DFT results

* Pt(MeCp)Me3 adsorbed on bare Pt(111), coverage 0.94 × 10¹⁴ cm⁻², molecular state: r2SCAN+rVV10 (remark: partly dissociated, with a bond stretched by over 18%) shortest C(adsorbate)-Pt(surface) bond length 2.11 Å, largest change in platinum-carbon bond length on adsorption 0.420 Å, largest change in carbon-carbon bond length on adsorption 0.101 Å, largest change in carbon-hydrogen bond length on adsorption 0.025 Å